compound, symmetry, theory, bulk modulus [GPa]
Cr1 O6 Ta1 Ti1, P42nm, r²SCAN+U, 235
Mg2 N4 Sb1 Sc1, P2/c, r²SCAN+rVV10, 183
H6 K2 Ru1, Fm-3m, r²SCAN+rVV10, 17
Ge3 Mo1 O12 W2, C2/m, r²SCAN+rVV10, 277